DFT results

1. Li6CuB4O10 (No. 1), neutral vacancy on the Li sublattice (VLi) (site 6 of 6), 42-atom supercell: PBEsol+SOC total magnetization of the cell 0.998 μ_B, highest spin moment of any atom 0.573 μ_B, highest atom-resolved orbital moment mL in absolute value 0.029 μ_B
2. Ba4Nb2O9 (No. 176), Ba-site Sr (SrBa) (site 3 of 3), 1/8 substitution: r²SCAN+rVV10 calculated widest band gap in the vicinity of the Fermi level 4.063 eV, calculated energy gap between occupied and unoccupied states 4.063 eV